Calculated properties

crystal	symmetry	case	method	remark	quadrupole coupling eQVzz/h of ⁶⁹Ga [MHz]	net spin on the atom (in its Voronoi cell) [electrons]
wurtzite gallium mononitride	No. 186	Fe_Ga-S_N, charge 0, spin 2, about Cs symmetry, nucleus: Ga with 4 N at 1.91 to 1.97 Å, 3.23 Å from the atom with the most spin, mean of 2 alike	DD-PBE0 on HSE06 geometries	-	-10.4	0.008
beta-gallium sesquioxide	No. 12	Be_Ga-V_O, charge 0, spin 1/2, on the Ga site with 4 O at a mean 1.84 Å and the O site with 3 Ga at a mean 1.91 Å, about Cs symmetry, nucleus: Ga with 4 O at 1.83 to 1.88 Å, 3.42 Å from the atom with the most spin	r2SCAN on HSE06 geometries	this charge is never the stable one	16.6	0.015